DFT results

* Ta2LiNaO6 (No. 146): DFT-PBEsol (remark: doubtful: it includes the strain energy of another functional's geometry) ΔH_mix relative to LiTaO3 (R3c) and NaTaO3 (R3c) 16.94 meV/atom